Computed values

Q: What does r2SCAN+U give for Tl₃CdNp₂O₉ (space group P3̄m1)?
A: The resistivity times mean free path along worst axis is 87.5 ×10⁻¹⁶ Ω m².

Task: estimate the r²SCAN result for LaMnPt₂ (space group R3̄m).
Answer: resistivity times mean free path along worst axis 33.9 ×10⁻¹⁶ Ω m²

Task: estimate the r²SCAN result for ScMg2ZrCu2Au2 (space group P-4m2).
Answer: resistivity times mean free path along worst axis 11.9 ×10⁻¹⁶ Ω m²

Q: What does r2SCAN+rVV10 give for Tl₅Cd₂Cl₁₂ (space group C2/m)?
A: The resistivity times mean free path along worst axis is 554 ×10⁻¹⁶ Ω m² and the spin polarisation of current is -92 %.

Q: What does r²SCAN give for NbRuB (space group Pmma)?
A: The resistivity times mean free path along worst axis is 36.4 ×10⁻¹⁶ Ω m².

Q: What does r²SCAN give for Y₂Ag₃Au₂ (space group Cmmm)?
A: The resistivity times mean free path along worst axis is 19.2 ×10⁻¹⁶ Ω m².

Q: What does r²SCAN give for Sc₄Cu₃Ga (space group R3̄m)?
A: The resistivity times mean free path along worst axis is 11.4 ×10⁻¹⁶ Ω m².

Task: estimate the r²SCAN result for La₂Pt₄Zn₅ (space group Fmmm).
Answer: resistivity times mean free path along worst axis 24.4 ×10⁻¹⁶ Ω m²

Q: What does r²SCAN give for Y₃AuZn (space group Cmcm)?
A: The resistivity times mean free path along worst axis is 35.6 ×10⁻¹⁶ Ω m².

Task: estimate the r²SCAN result for CaRu₂B₂ (space group I4/mmm).
Answer: resistivity times mean free path along worst axis 67.2 ×10⁻¹⁶ Ω m²

Q: What does r2SCAN+rVV10 give for MnCrS₄ (space group P2/m)?
A: The resistivity times mean free path along worst axis is 61.2 ×10⁻¹⁶ Ω m² and the spin polarisation of current is 63 %.

Task: estimate the r2SCAN+rVV10 result for Y₄Bi₃Se (space group Cmmm).
Answer: resistivity times mean free path along worst axis 30.6 ×10⁻¹⁶ Ω m²

Q: What does r²SCAN give for Ti₂NiGe₂ (space group C2/m)?
A: The resistivity times mean free path along worst axis is 27.2 ×10⁻¹⁶ Ω m² and the spin polarisation of current is 9 %.

Task: estimate the r²SCAN result for YInAl₂ (space group P4/mmm).
Answer: resistivity times mean free path along worst axis 15.4 ×10⁻¹⁶ Ω m²

Task: estimate the r2SCAN+rVV10 result for ordered Ba₀.₅Ca₀.₅LaTe₂ (space group P2/m).
Answer: resistivity times mean free path along worst axis 29.3 ×10⁻¹⁶ Ω m²

Task: estimate the r²SCAN result for Ba₂LaCu₆ (space group P6/mmm).
Answer: resistivity times mean free path along worst axis 18.2 ×10⁻¹⁶ Ω m²

Q: What does r²SCAN give for TiMnRu₂ (space group P4/mmm)?
A: The resistivity times mean free path along worst axis is 19.1 ×10⁻¹⁶ Ω m².

Q: What does r²SCAN give for La₆AgSn (space group I4/mmm)?
A: The resistivity times mean free path along worst axis is 34.7 ×10⁻¹⁶ Ω m².

Task: estimate the r²SCAN result for Ba₃Pt₂Ag₃ (space group Cmcm).
Answer: resistivity times mean free path along worst axis 65.1 ×10⁻¹⁶ Ω m²

Q: What does r²SCAN give for BiInNbO6 (space group P42nm)?
A: The resistivity times mean free path along worst axis is 233 ×10⁻¹⁶ Ω m².

Q: What does r²SCAN give for CaAuSi (space group Imm2)?
A: The resistivity times mean free path along worst axis is 28.8 ×10⁻¹⁶ Ω m².

Q: What does r²SCAN give for Y4MgIn2 (space group R-3m)?
A: The resistivity times mean free path along worst axis is 80.8 ×10⁻¹⁶ Ω m².

Q: What does r²SCAN give for Ca₂Rh₂Al (space group Immm)?
A: The resistivity times mean free path along worst axis is 23.5 ×10⁻¹⁶ Ω m².

Q: What does r²SCAN give for CoPdPt₂ (space group R3̄m)?
A: The resistivity times mean free path along worst axis is 18.7 ×10⁻¹⁶ Ω m² and the spin polarisation of current is 5 %.